First-principles data

Calculations on Sc2OSe (#123) with GGA-PBE yield a mean atomic volume of 17.2 Å^3/atom.
Calculations on Ba2AuBi (#139) with r2SCAN+rVV10 yield a mean atomic volume of 35.8 Å^3/atom.
Calculations on BaSrCaZn3 (#38) with r²SCAN yield a mean atomic volume of 32.1 Å^3/atom.
Calculations on LiMg2MnO4 (#74) with r2SCAN+U yield a mean atomic volume of 9.0 Å^3/atom.